Computed values

compound  symmetry  system  theory  remark  result
K$_2$Hg$_2$BiSb  No. 187  Hg$_\text{Bi}^{×}$, cell size N$_{atoms}$ = 24  HSE06+D3(BJ)  doubtful: the step to a band edge, which was taken from another method's bands, may not hold here  calculated energy gap between occupied and unoccupied states 0.000 eV
TaNbTe8  P422  neutral Ta-on-Nb antisite, 40-atom cell  DFT (PBEsol)  -  calculated energy gap between occupied and unoccupied states 0.000 eV
Ga$_4$TeSe$_3$  No. 156  Si$_\text{Ga}$ (site 1 of 4), 6.25% Si doping  PBE+D3(BJ)  -  calculated energy gap between occupied and unoccupied states 0.000 eV
ScCuOTe  Pmm2  -  r2SCAN meta-GGA  -  calculated energy gap between occupied and unoccupied states 0.000 eV
SnGeSi$_8$  No. 160  -  DFT (PBE)  -  calculated energy gap between occupied and unoccupied states 0.023 eV
MnSb$_2$Se$_4$  No. 12  Ti$_\text{Sb}$ (5-fold site), 12.5% Ti doping  rev-vdW-DF2  doubtful: the moment doesn't fit the electron count, so bands are partly filled on this k-mesh  calculated energy gap between occupied and unoccupied states 0.000 eV
cubic scandium mononitride  -  -  RPBE  -  calculated energy gap between occupied and unoccupied states 0.050 eV
SnGe3Si3  Imm2  -  WC  -  calculated energy gap between occupied and unoccupied states 0.131 eV
GaAl$_5$As$_4$Sb$_2$  No. 1  As$_\text{Al}^{×}$ (site 3 of 5), cell size N$_{atoms}$ = 24  PBE+D3(BJ)  -  calculated energy gap between occupied and unoccupied states 0.050 eV
In$_3$GaTeSe$_3$  No. 156  Bi$_\text{Se}$ (site 3 of 3), substitution level 1/12  PBE+D3(BJ)  doubtful: the moment doesn't fit the electron count, so bands are partly filled on this k-mesh  calculated energy gap between occupied and unoccupied states 0.000 eV
CoCO3  R-3c  In substituting for Co, 1 in 8  DFT (PBEsol)  not the ground state  calculated energy gap between occupied and unoccupied states 0.000 eV
NaCdSb  No. 62  -  DFT (PBEsol)  -  calculated energy gap between occupied and unoccupied states 0.018 eV
cadmium chromium selenide  No. 141  Fe$_\text{Cd}$, substitution level 1/4  DFT (PBEsol)  -  calculated energy gap between occupied and unoccupied states 0.000 eV
Li$_6$SbAs  No. 166  v$_\text{As}^{×}$, cell size N$_{atoms}$ = 32  HSE06 hybrid DFT  -  calculated energy gap between occupied and unoccupied states 0.000 eV; highest spin moment of any atom 0.021 μ_B
In$_2$AlSb$_2$As  No. 156  Cd$_\text{In}$ (next to 3 As and 1 Sb), 12.5% Cd doping  PBE+D3(BJ)  -  calculated energy gap between occupied and unoccupied states 0.000 eV
InGa$_2$N$_3$  No. 156  Ge$_\text{Ga}$ (site 3 of 4), substitution level 1/12  DFT (PBEsol)  -  calculated energy gap between occupied and unoccupied states 0.000 eV